Crystal & Space group & Case & Method & Remark & Net magnetic moment [μB/atom] \\
\hline
MnFeNi6 & Cmmm & biaxially strained by -1.5% in the (001) plane & DFT-PBEsol & - & 1.2 \\
Sr4FeWO8 & Cmmm & - & PBE+U & - & 0.0 \\
MnCu2 & Pnma & +3% uniaxial strain along [100] & DFT-PBE & - & 0.0 \\
Zr5VN6 & C2/m & - & optB88-vdW & - & 0.1 \\
iron selenide (FeSe) & P6_3/mmc & - & DFT-PBE & - & 1.2 \\
NaCr4AgO8 & Pmmn & - & PBE+U & - & 0.7 \\
HfVO4 & Pc & - & revTPSS & - & 0.2 \\
LiFeNbO4 & Imma & - & DFT-PBE & - & 0.6 \\
PbCo3Mn4O12 & R-3 & - & DFT (r2SCAN) & - & 1.1 \\
Nb2CuCo & P4/mmm & - & DFT-PBE & - & 0.0 \\
Fe3Ga2C & P4_132 & - & DFT-PBE & - & 0.7 \\
Na2MnO3 & C2/m & - & DFT-PBEsol & not the ground state & 0.5 \\